First-principles data

Compound	System	Method	Remark	Result
adsorbate-free rutile-type SnO2(110)	ordered monolayer of the amine C18H39N (R-NH2 → RNH2*, R = octadecyl)	optB88-vdW on rev-vdW-DF2 geometries	not checked against measurements; sensitive to the slab's thickness; a small difference, which magnifies errors; at one density or more, not every molecule is bonded to the surface	energy change per molecule added on taking the packing density from 3.11 to 4.66 per nm² (negative if energy is released) -2.3 eV
bare Ta(110) surface	ordered monolayer of the phosphonic acid C12H27O3P (R-PO(OH)2 → RPO3H* + ½ H2, R = dodecyl)	rev-vdW-DF2	not checked against measurements; a small difference, which magnifies errors	energy change per molecule added on taking the packing density from 3.72 to 4.35 per nm² (negative if energy is released) -3.5 eV; energy change per molecule added on taking the packing density from 4.35 to 5.21 per nm² (negative if energy is released) -3.7 eV
uncoated beta-Ga2O3(010)	ordered monolayer of the alcohol C8H18O (R-OH → RO* + H*, R = octyl, H* on a surface anion)	BEEF-vdW on rev-vdW-DF2 geometries	not checked against measurements; the uncoated surface has a lower, rebuilt form; a small difference, which magnifies errors; at one density or more, includes a rearrangement of the surface	energy change per molecule added on taking the packing density from 1.46 to 2.91 per nm² (negative if energy is released) -1.5 eV; energy change per molecule added on taking the packing density from 2.91 to 4.37 per nm² (negative if energy is released) -1.5 eV
adsorbate-free rutile-type TiO2(110)	ordered monolayer of the carboxylic acid C19H38O2 (R-COOH → RCOO* + H*, R = octadecyl, H* on a surface anion)	optB88-vdW on rev-vdW-DF2 geometries	not checked against measurements; sensitive to the slab's thickness; a small difference, which magnifies errors	energy change per molecule added on taking the packing density from 2.61 to 3.49 per nm² (negative if energy is released) -3.6 eV
bare Al(111) surface	ordered monolayer of the alkyne C14H26 (R-C≡CH → RCC* + ½ H2, R = dodecyl)	BEEF-vdW on rev-vdW-DF2 geometries	not checked against measurements; a thicker slab binds a little more weakly; a small difference, which magnifies errors	energy change per molecule added on taking the packing density from 3.63 to 4.15 per nm² (negative if energy is released) -0.9 eV; energy change per molecule added on taking the packing density from 4.15 to 4.84 per nm² (negative if energy is released) 0.1 eV
bare Pt(111)	ordered monolayer of the carboxylic acid C8H8O2 (R-COOH → RCOO* + ½ H2, R = benzyl)	optB88-vdW on rev-vdW-DF2 geometries	not checked against measurements; a small difference, which magnifies errors	energy change per molecule added on taking the packing density from 3.75 to 4.28 per nm² (negative if energy is released) 0.3 eV; energy change per molecule added on taking the packing density from 4.28 to 5.00 per nm² (negative if energy is released) 0.0 eV
bare Re(0001) surface	ordered monolayer of the phosphonic acid C12H27O3P (R-PO(OH)2 → RPO3H* + ½ H2, R = dodecyl)	optB88-vdW on rev-vdW-DF2 geometries	not checked against measurements; a small difference, which magnifies errors	energy change per molecule added on taking the packing density from 3.81 to 4.36 per nm² (negative if energy is released) -4.3 eV; energy change per molecule added on taking the packing density from 4.36 to 5.08 per nm² (negative if energy is released) -3.6 eV
bare Ti(0001)	ordered monolayer of the phosphonic acid C18H39O3P (R-PO(OH)2 → RPO3H* + ½ H2, R = octadecyl)	r2SCAN+rVV10 on rev-vdW-DF2 geometries	not checked against measurements; r2SCAN+rVV10's magnetism here may be an artefact; a small difference, which magnifies errors; at one density or more, a packing that reacted further is lower, so the layer may not last; at one density or more, without spin, though the layer may be magnetic; at one density or more, a packing with broken molecules is lower, so the layer may not last	energy change per molecule added on taking the packing density from 3.37 to 3.85 per nm² (negative if energy is released) -3.6 eV
bare (100)-oriented MgO surface	ordered monolayer of the sulfonic acid C6H6O3S (R-SO3H → RSO3* + H*, R = phenyl, H* on a surface anion)	rev-vdW-DF2	not checked against measurements; a small difference, which magnifies errors	energy change per molecule added on taking the packing density from 3.25 to 3.79 per nm² (negative if energy is released) -2.6 eV; energy change per molecule added on taking the packing density from 3.79 to 4.55 per nm² (negative if energy is released) -1.0 eV
bare GaN(10-10)	ordered monolayer of the phosphonic acid C11H23O3P (R-PO(OH)2 → RPO3H* + H*, R = undec-10-enyl, H* on a surface anion)	optB88-vdW on rev-vdW-DF2 geometries	not checked against measurements; a small difference, which magnifies errors; at one density or more, protons moved, so the layer isn't quite the equation's product	energy change per molecule added on taking the packing density from 2.43 to 3.04 per nm² (negative if energy is released) -6.3 eV; energy change per molecule added on taking the packing density from 3.04 to 4.06 per nm² (negative if energy is released) -3.4 eV
bare Ir(111) surface	ordered monolayer of the sulfonic acid C18H38O3S (R-SO3H → RSO3* + ½ H2, R = octadecyl)	BEEF-vdW on rev-vdW-DF2 geometries	not checked against measurements; a thicker slab probably binds a little more strongly; a small difference, which magnifies errors	energy change per molecule added on taking the packing density from 3.93 to 4.49 per nm² (negative if energy is released) -0.7 eV; energy change per molecule added on taking the packing density from 4.49 to 5.24 per nm² (negative if energy is released) 0.1 eV
bare Co(0001) surface	ordered monolayer of the phosphonic acid C18H39O3P (R-PO(OH)2 → RPO3* + H2, R = octadecyl)	optB88-vdW on rev-vdW-DF2 geometries	not checked against measurements; a small difference, which magnifies errors	energy change per molecule added on taking the packing density from 3.17 to 3.81 per nm² (negative if energy is released) -1.4 eV; energy change per molecule added on taking the packing density from 3.81 to 4.76 per nm² (negative if energy is released) -6.1 eV